{"formula": "CuAl2", "sg": "I4/mcm", "case": "Au on Al's site", "xc": "r²SCAN", "remark": "not checked against measurements", "Au impurity formation energy, referenced to bulk Au and bulk Al [eV]": 0.14}
{"formula": "IrSi", "sg": "No. 62", "case": "N at a vacancy trap on the Si sublattice, N next to 4 Ir, host Ir displaced off the lattice sites, including the vacancy's formation, N taken from NH3 with release of H2, removed Si referred to the pure element", "xc": "PBEsol on rescaled r2SCAN geometries", "remark": "not checked against measurements", "energy of solution ΔE_sol (ZPE not included) [eV]": 5.37, "heat of solution with the ZPE correction calculated in r2SCAN [eV]": 4.96}
{"formula": "Ta₂AlC", "sg": "No. 194", "case": "cobalt replacing carbon", "xc": "optB86b-vdW on r2SCAN geometries", "remark": "not checked against measurements", "defect formation energy of dissolved Co, carbon chemical potential from diamond, Co from its bulk [eV]": 4.65}
{"formula": "Ti", "sg": "No. 194", "case": "carbon at an interstitial site, most favorable C site, 6-fold coordinated by Ti, μ_C = μ(diamond)", "xc": "r²SCAN", "remark": "this method missed its lab check on heats of solution", "energy of solution ΔE_sol (ZPE not included) [eV]": -1.95}
{"formula": "Ru", "sg": "No. 194", "case": "bound vacancy–oxygen pair, O coordination: 3 Ru, incl. E_f(vacancy), O source: O₂ gas", "xc": "r2SCAN+rVV10 on rescaled r2SCAN geometries", "remark": "not checked against measurements", "energy of solution ΔE_sol (ZPE not included) [eV]": 1.42, "heat of solution with the ZPE correction calculated in r2SCAN [eV]": 1.46}
{"formula": "organosilicate glass (SiCOH) with one methyl group to each Si (modelled as Si22C22O33H66)", "case": "one Ne atom, at one cell's lowest site, centred 2.37 Å from the nearest atom of the undisturbed glass, closest contact Ne to H 2.54 Å", "xc": "r2SCAN on r2SCAN+rVV10 geometries", "remark": "not checked against measurements; the glass is a bond-switching model", "ΔE_sol (free gas → dissolved state, negative if exothermic) [eV]": -0.04}
{"formula": "TaN", "sg": "No. 187", "case": "He at a vacancy trap on the N sublattice, He next to 2 N and 4 Ta, including the vacancy's formation, He taken from He gas, removed N referred to the pure element", "xc": "PBEsol on rescaled r2SCAN geometries", "remark": "not checked against measurements", "energy of solution ΔE_sol (ZPE not included) [eV]": 8.41, "heat of solution with the ZPE correction calculated in r2SCAN [eV]": 8.51}
{"formula": "an extra W atom in amorphous W4N", "case": "relaxed from the largest voids, mean over sites", "xc": "r²SCAN", "remark": "not checked against measurements; a learned potential made the glass", "formation energy with μ_W = E(bulk W) [eV]": 1.75}
{"formula": "WSi₂", "sg": "No. 139", "case": "sodium replacing tungsten", "xc": "PBEsol on r2SCAN geometries", "remark": "not checked against measurements; may not be converged with the cell's size", "Na impurity formation energy, referenced to bulk Na and bulk W [eV]": 4.21}
{"formula": "interstitial Ru in a-SiCN:H with 21 at.% H", "case": "q = +2, EF = Eg/2 above the VBM, average of the lowest-energy sites of all cells", "xc": "r2SCAN+rVV10 on r2SCAN geometries", "remark": "not checked against measurements; the glass is a bond-switching model; charge or spin leaves the guest in some cells; the guest binds to a flaw of the glass in some cells; the glass settled further in some cells", "formation energy with μ_Ru = E(bulk Ru) [eV]": 3.10, "dissolution energy with respect to a free Ru atom [eV]": -3.58}
{"formula": "amorphous Si₄₂C₁₀O₆₄ cell representing H-free SiOC with 9 at.% C", "case": "one Xe atom, lowest-energy interstitial site of one cell, centre 3.56 Å from the nearest pristine host atom, shortest contact with the host Xe···O 3.57 Å", "xc": "r2SCAN+rVV10", "remark": "not checked against measurements; the glass is a bond-switching model", "ΔE_sol (free gas → dissolved state, negative if exothermic) [eV]": -0.39, "ZPE term in the dissolution energy [eV]": 0.01}
{"formula": "HfN", "sg": "No. 225", "case": "zinc replacing nitrogen, chemical-potential range limited by precipitation of the pure elements or by vacancies forming spontaneously, without other compounds as competing phases", "xc": "RPBE on r2SCAN geometries", "remark": "not checked against measurements", "dissolution energy of Zn from bulk Zn (Hf-rich) [eV]": 3.58, "dissolution energy of Zn from bulk Zn (N-rich) [eV]": 4.35}
{"formula": "W", "sg": "No. 229", "case": "bound vacancy–bromine pair, Br coordination: 14 W, incl. E_f(vacancy), Br source: HBr, H₂ released", "xc": "PBEsol on rescaled r2SCAN geometries", "remark": "not checked against measurements", "energy of solution ΔE_sol (ZPE not included) [eV]": 4.54, "heat of solution with the ZPE correction calculated in r2SCAN [eV]": 4.52}
{"formula": "Ir interstitial in a-Ru₇₀Ta₃₀", "case": "inserted into the largest voids, then relaxed, average over sites", "xc": "PBEsol on r2SCAN geometries", "remark": "not checked against measurements; a learned potential made the glass", "formation energy with μ_Ir = E(bulk Ir) [eV]": -0.38, "insertion energy at the transition state of the easiest hop, with respect to bulk Ir [eV]": 1.63}
{"formula": "Ir", "sg": "Fm-3m", "case": "interstitial B, most stable site, B next to 6 Ir, B taken from α-rhombohedral B", "xc": "r2SCAN+rVV10 on rescaled r2SCAN geometries", "remark": "the same calculation in r2SCAN missed its lab check on heats of solution", "energy of solution ΔE_sol (ZPE not included) [eV]": 1.00}
{"formula": "Ti5Si3", "sg": "P63/mcm", "case": "O trapped at a vacancy of Ti, the lowest of the inequivalent Ti sites, O next to 5 Ti, including the vacancy's formation, O taken from H2O with release of H2, removed Ti referred to the pure element", "xc": "r²SCAN", "remark": "not checked against measurements; a site further from the vacancy may bind it more", "energy of solution ΔE_sol (ZPE not included) [eV]": 0.26, "zero-point-corrected energy of solution ΔE_sol [eV]": 0.03}